| Compound | Case | Functional | Remark | ⁷⁵As isotropic hyperfine coupling constant a<sub>iso</sub> [MHz] | ⁷⁵As anisotropic HFCC (A∥ − A<sub>iso</sub>)/2 [MHz] |
|---|---|---|---|---|---|
| gallium arsenide (GaAs) | point defect Co<sub>Ga</sub>, charge -1, spin 3/2, about Td symmetry, nucleus: As with 4 Ga at 2.45 to 2.46 Å, 6.18 Å from the atom with the most spin, mean of 12 alike | DD-PBE0 on HSE06 geometries | the isotropic part lacks core polarization | 8.18 | 1.30 |